With r2SCAN+rVV10//rev-vdW-DF2, we obtain for N(CH3)2 adsorbed on Ru(0001) (remark: the same calculation in rev-vdW-DF2 missed its lab check) a ΔE_form with CH4, NH3 and H2 gases as the energy reference of 0.95 eV.
With r²SCAN, we obtain for fluorine interstitial (F_i) in amorphous In-Zn oxide with In:Zn = 1:2 (mean over sites, Fermi level at the conduction band minimum, against ½F2) (remark: a learned potential made the glass; not checked against measurements) an E_f (q = -1) of -2.94 eV.
With r²SCAN, we obtain for hydrogen interstitial in a-InGaZnO4 (mean over sites, Fermi level at the conduction band minimum, against ½H2) (remark: a learned potential made the glass; not checked against measurements; some of its traps are shallow in r2SCAN, and may ionise in a larger cell) an E_f (q = -1) of 0.88 eV.
With optB88-vdW//rev-vdW-DF2, we obtain for CHCHC/Ir(211) (remark: the same calculation in rev-vdW-DF2 missed its lab check) a formation energy relative to CH4(g) and H2(g) of 2.25 eV.
With optB88-vdW//rev-vdW-DF2, we obtain for Ti(CH3NCH2)(N(CH3)2) adsorbed on Al-terminated γ-TiAl(110) (remark: the same calculation in rev-vdW-DF2 missed its lab check) a formation energy relative to Ti(s), CH4(g), NH3(g) and H2(g) of 1.21 eV.
With HISS, we obtain for the N_O defect in amorphous Ga2O3 (at an O site originally bonded to Ga at 1.82 Å, Ga at 1.84 Å, Ga at 1.89 Å, Fermi level at the conduction band minimum, against ½N2 and ½O2) (remark: a learned potential made the glass; not checked against measurements, and a related check on crystals missed; one site in one model) an E_f (q = +1) of 6.31 eV and an E_f (q = -1) of 3.07 eV.
With HSE, we obtain for O_i point defect near the interface of a-HfO2 on a-InGaZnO4 (0.5 Å into the amorphous HfO2 from interface 1, bonded to 1 Hf + 1 O + 1 Zn at charge 0, bonded to 1 Hf + 1 In + 1 Zn at charge -2, Fermi level at the VBM of amorphous InGaZnO4, against O2 molecules) (remark: one site in one model; includes a wider rearrangement of the stack; not converged with the cell's size; its depth differs with its charge; not checked against measurements) an E_f (q = -2) of 4.49 eV.
With optB88-vdW//rev-vdW-DF2, we obtain for CH2 adsorbed on the Si-precovered (15.4 nm⁻²), Co/Si-terminated (100) surface of CoSi (1.17 nm² cell) (remark: the same calculation in rev-vdW-DF2 missed its lab check on clean surfaces) a formation energy relative to CH4(g) and H2(g) of 0.10 eV and an adsorption energy penalty vs. the clean surface (positive = weaker binding) of -0.73 eV.
With HSE06 (relaxed in HSE06), we obtain for interstitial O in amorphous Ga-Zn oxide (Ga:Zn = 5:1) (at a site where it rests at charge 0 as a peroxide ion, with O bonded to Zn at 2.05 Å, Ga at 2.11 Å, Ga at 2.34 Å, and O bonded to Ga at 1.83 Å, Fermi level at the conduction band minimum, against ½O2) (remark: a learned potential made the glass; not checked against measurements, and a related check on crystals missed; one site in one model) an E_f (q = 0) of 1.13 eV, an E_f (q = -1) of -0.24 eV and an E_f (q = -2) of -2.14 eV.
With HSE06 (relaxed in HSE06), we obtain for O interstitial in amorphous In-Ga-Zn-O (In:Ga:Zn = 4:1:1) (at a site where it rests at charge 0 as a peroxide ion, with O bonded to In at 2.21 Å, In at 2.24 Å, and O bonded to In at 2.16 Å, In at 2.19 Å, In at 2.36 Å, Fermi level at the conduction band minimum, against ½O2) (remark: a learned potential made the glass; not checked against measurements, and a related check on crystals missed; one site in one model; includes a lasting rearrangement of the glass) an E_f (q = -1) of 0.54 eV.
With RPBE//rev-vdW-DF2, we obtain for SiI/Cu(111) (remark: the same calculation in rev-vdW-DF2 missed its lab check) a ΔE_form with SiH4, HI and H2 gases as the energy reference of -0.61 eV.
With DD-PBE0, we obtain for a single H2O inserted into amorphous In-Ga-Zn oxide (1:4:1 cation ratio) as an intact molecule or an OH pair (at a site beside a void where it rests at charge 0 as two hydroxyls, with O bonded to Ga at 1.90 Å, Zn at 2.08 Å, In at 2.38 Å, and O bonded to Zn at 1.96 Å, Zn at 2.11 Å, In at 2.28 Å, Fermi level at the conduction band minimum, against water vapour) (remark: a learned potential made the glass; not checked against measurements, and a related check on crystals missed; without dispersion; one site in one model; includes a lasting rearrangement of the glass) an E_f (q = 0) of -0.56 eV.